Compound & Space group & System & Method & Remark & Highest phonon wavenumber at q = 0 (without LO–TO splitting) [cm⁻¹] \\
\hline
Ba2GaBiO6 & No. 225 & - & GGA-PBEsol & without LO-TO splitting & 656 \\
YCa2SbO6 & No. 146 & - & r²SCAN & without LO-TO splitting & 725 \\
In4NPSbAs & No. 82 & - & r²SCAN & without LO-TO splitting & 479 \\
MgZn2S3 & Imm2 & - & r²SCAN & without LO-TO splitting & 363 \\
CsAgLi2Sn2S4 & No. 8 & - & HSE & without LO-TO splitting & 483 \\
PbSi6C7 & I-4m2 & - & PET-OMAD-S (machine-learned potential) & without LO-TO splitting & 875 \\
LuScB2O6 & No. 148 & under uniaxial strain of -1% in the [0001] direction & CAM-B3LYP & without LO-TO splitting & 1267 \\
CoCuTi2 & No. 44 & fixed CoCuAl2 cell & MACE-MPA-0 (machine-learned potential) & doubtful: it relaxed to a cell whose proportions differ from the given one's by over 8%; without LO-TO splitting & 302 \\